Calculated properties

According to optPBE-vdW, Co substituting for P in Zn2PN3 (space group Cmc21) (1 in 6) (remark: doubtful: it includes the strain energy of another functional's geometry) has a substitution energy of 4.27 eV.

According to hybrid DFT (HSE06), Cd4ZnMgS2Se4 (space group Cm, monoclinic) has a mass per unit volume of 4.842 g/cc, an average nearest-neighbor distance ⟨d_NN⟩ of 2.517 Å, a unit-cell parameter a of 21.92 Å, a unit-cell parameter b of 4.196 Å, a lattice parameter c of 6.855 Å and a lattice angle β of the conventional cell of 90.17 °.

At the EV93 level, Bi substituting for S (site 2 of 3) in GeS2 (space group Fdd2) (1 in 24) shows a total spin moment per cell of 1.009 μB and a maximum local spin moment of 0.399 μB.

According to mBEEF, CoIr2Mn (space group I-4m2, tetragonal) has a density of states within about 0.2 eV of the Fermi energy of 1.026 states/eV per atom, a ⟨v_F⟩ of 3.208 10⁵ m/s, a spin polarisation in the vicinity of the Fermi level of -4.18 % and a maximum local spin moment of 3.071 μB.